{"formula": "orthorhombic Mo3TaV2", "sg": "Cmmm", "xc": "DFT (PBEsol)", "density [g/cc]": 10.65, "mean nearest-neighbour (NN) spacing [Å]": 2.629, "unit-cell parameter a [Å]": 4.399, "b [Å]": 13.05, "unit-cell edge length c [Å]": 3.099, "average Ta-site bond length (8 nearest neighbors) [Å]": 2.708}
{"formula": "tetragonal AgPdTi2", "sg": "P4/mmm", "xc": "DFT (r2SCAN)", "density [g/cc]": 8.025, "mean nearest-neighbour (NN) spacing [Å]": 2.771, "unit-cell parameter a [Å]": 2.800, "unit-cell edge length c [Å]": 8.184, "average Ti-site bond length (14 nearest neighbors) [Å]": 2.985}
{"formula": "Ba4Zn2BiAsSb2", "sg": "Pm", "xc": "DFT (r2SCAN)", "density [g/cc]": 5.705, "mean nearest-neighbour (NN) spacing [Å]": 2.981, "unit-cell parameter a [Å]": 8.543, "b [Å]": 4.850, "unit-cell edge length c [Å]": 8.815, "β angle of the conventional unit cell [deg]": 105.8}
{"formula": "LuAuO2", "sg": "R-3m", "xc": "hybrid DFT (HSE06)", "density [g/cc]": 10.55, "unit-cell parameter a [Å]": 3.480}
{"formula": "orthorhombic CoRhW2", "sg": "Pmm2", "xc": "DFT (r2SCAN)", "density [g/cc]": 15.92, "mean nearest-neighbour (NN) spacing [Å]": 2.651, "unit-cell parameter a [Å]": 2.697, "b [Å]": 4.344, "unit-cell edge length c [Å]": 4.715, "average Rh-site bond length (12 nearest neighbors) [Å]": 2.697}
{"formula": "RbLiMoO4", "sg": "I-4", "xc": "DFT (r2SCAN)", "density [g/cc]": 3.237, "mean nearest-neighbour (NN) spacing [Å]": 1.958, "unit-cell parameter a [Å]": 5.768, "unit-cell edge length c [Å]": 7.782, "average Mo-site bond length (4 nearest neighbors) [Å]": 1.768}
{"formula": "LuTlS2", "sg": "R-3m", "xc": "DFT (r2SCAN)", "density [g/cc]": 7.332, "mean nearest-neighbour (NN) spacing [Å]": 2.831, "unit-cell parameter a [Å]": 3.930, "unit-cell edge length c [Å]": 22.53, "average Lu-site bond length (6 nearest neighbors) [Å]": 2.699, "lab value": "a = 3.98, c = 22.59 Å (alpha-NaFeO2 type)"}
{"formula": "trigonal Mg2SSe3Zn2", "sg": "P3m1", "xc": "hybrid DFT (HSE06)", "density [g/cc]": 3.899, "mean nearest-neighbour (NN) spacing [Å]": 2.476, "unit-cell parameter a [Å]": 4.064, "unit-cell edge length c [Å]": 13.35, "average Zn-site bond length (4 nearest neighbors) [Å]": 2.465}
{"formula": "orthorhombic AgAsBaO4", "sg": "Cmcm", "xc": "DFT (r2SCAN)", "density [g/cc]": 5.414, "mean nearest-neighbour (NN) spacing [Å]": 1.921, "unit-cell parameter a [Å]": 6.500, "b [Å]": 9.978, "unit-cell edge length c [Å]": 7.266, "average Ba-site bond length (6 nearest neighbors) [Å]": 2.648}
{"formula": "orthorhombic AlBNP", "sg": "Pmc2_1", "xc": "DFT (r2SCAN)", "density [g/cc]": 3.205, "mean nearest-neighbour (NN) spacing [Å]": 1.764, "unit-cell parameter a [Å]": 2.674, "b [Å]": 5.598, "unit-cell edge length c [Å]": 5.730, "average B-site bond length (2 nearest neighbors) [Å]": 1.555}
{"formula": "orthorhombic FNbO2", "sg": "Imma", "xc": "hybrid DFT (HSE06)", "density [g/cc]": 3.972, "mean nearest-neighbour (NN) spacing [Å]": 1.941, "unit-cell parameter a [Å]": 5.611, "b [Å]": 7.618, "unit-cell edge length c [Å]": 5.630, "average Nb-site bond length (6 nearest neighbors) [Å]": 1.964, "lab value": "FNbO2 (Pm-3m): density 4 g/cm³"}
{"formula": "orthorhombic HfO8SiSn2", "sg": "Cmmm", "xc": "DFT (r2SCAN)", "density [g/cc]": 7.172, "mean nearest-neighbour (NN) spacing [Å]": 1.914, "unit-cell parameter a [Å]": 6.521, "b [Å]": 6.581, "unit-cell edge length c [Å]": 6.172, "average Hf-site bond length (6 nearest neighbors) [Å]": 2.078}
{"formula": "Y2S3", "sg": "Fddd", "xc": "DFT (r2SCAN)", "density [g/cc]": 3.490, "mean nearest-neighbour (NN) spacing [Å]": 2.723, "unit-cell parameter a [Å]": 7.960, "b [Å]": 11.10, "unit-cell edge length c [Å]": 23.60, "average Y-site bond length (6 nearest neighbors) [Å]": 2.746, "lab value": "Y2S3 (monoclinic, P21/m): density 3.87 g/cm³ (theoretical density)"}
{"formula": "cubic Hf3N4", "sg": "I-43d", "case": "+3% uniaxial strain along [110]", "xc": "DFT (r2SCAN)", "density [g/cc]": 12.83, "mean nearest-neighbour (NN) spacing [Å]": 2.168, "shortest center-to-vertex distance in the Hf coordination polyhedron [Å]": 2.161, "maximum distance from Hf to its first-shell neighbors [Å]": 2.641, "mean transverse strain ε_trans [%]": -0.757, "lab value": "unstrained Hf3N4 (cubic (c-Hf3N4), I-43d): density 13.06 g/cm³"}
{"formula": "orthorhombic CoIrMo2Ru2Si6", "sg": "Fmm2", "xc": "DFT (r2SCAN)", "density [g/cc]": 7.441, "mean nearest-neighbour (NN) spacing [Å]": 2.385, "unit-cell parameter a [Å]": 7.946, "b [Å]": 8.036, "unit-cell edge length c [Å]": 11.38, "average distance from Co to its 8 nearest neighbors [Å]": 2.361}
{"formula": "LiSr2CuO4", "sg": "P4/mmm", "xc": "DFT (r2SCAN)", "density [g/cc]": 4.883, "mean nearest-neighbour (NN) spacing [Å]": 2.075, "unit-cell parameter a [Å]": 5.541, "unit-cell edge length c [Å]": 3.430, "average Cu-site bond length (4 nearest neighbors) [Å]": 1.867}